- wurtzite gallium(III) nitride, Ta-for-Ga substitution, charge +1, spin 1/2, about Cs symmetry, nucleus: Ga with 4 N at 1.92 to 1.96 Å, 3.27 Å from the atom with the most spin, mean of 2 alike: PBEsol on HSE06 geometries (remark: the isotropic part lacks core polarization) isotropic hyperfine parameter a(⁶⁹Ga) 193 MHz, axial hyperfine coupling constant b of ⁶⁹Ga (with A∥ = a + 2b) 4.44 MHz
- β-Ga2O3 (C2/m), Li on Ga's site next to Li on Ga's site, charge -1, spin 1/2, on the Ga site with 4 O at a mean 1.84 Å and the Ga site with 4 O at a mean 1.84 Å, about C2 symmetry, nucleus: Ga with 4 O at 1.83 to 1.86 Å, 1.84 Å from the atom with the most spin, mean of 2 alike: HSE06 (remark: the isotropic part lacks core polarization) isotropic hyperfine parameter a(⁶⁹Ga) -66.0 MHz, axial hyperfine coupling constant b of ⁶⁹Ga (with A∥ = a + 2b) 1.24 MHz
- zinc blende gallium(III) phosphide, complex formed by a N-for-P substitution and a Si-for-Ga substitution, charge 0, spin 1/2, about Cs symmetry, nucleus: Ga with 1 N at 2.12 Å and 3 P at 2.39 to 2.41 Å, 3.29 Å from the atom with the most spin: HSE06 (remark: probably depends on the cell's size; rough, as it's sensitive to the k-mesh; the isotropic part lacks core polarization) isotropic hyperfine parameter a(⁶⁹Ga) 219 MHz, axial hyperfine coupling constant b of ⁶⁹Ga (with A∥ = a + 2b) 8.34 MHz
- indium gallium zinc oxide (InGaZnO<sub>4</sub>) (P2/m), complex formed by a Li-for-Zn substitution and antisite Zn on the Ga sublattice, Ga and Zn ordered in rows, charge -1, spin 1/2, about C1 symmetry, nucleus: Ga with 4 O at 1.83 to 1.88 Å, 2.65 Å from the atom with the most spin: DD-PBE0 on HSE06 geometries (remark: the isotropic part lacks core polarization) isotropic hyperfine parameter a(⁶⁹Ga) -38.6 MHz, axial hyperfine coupling constant b of ⁶⁹Ga (with A∥ = a + 2b) 0.29 MHz
- cubic gallium(III) arsenide, complex formed by a B-for-Ga substitution and an O-for-As substitution, charge 0, spin 1/2, about C3v symmetry, nucleus: Ga with 4 As at 2.46 Å, 7.62 Å from the atom with the most spin, mean of 3 alike: PBEsol on HSE06 geometries (remark: this charge is never the stable one; the isotropic part lacks core polarization) isotropic hyperfine parameter a(⁶⁹Ga) 37.3 MHz, axial hyperfine coupling constant b of ⁶⁹Ga (with A∥ = a + 2b) 0.98 MHz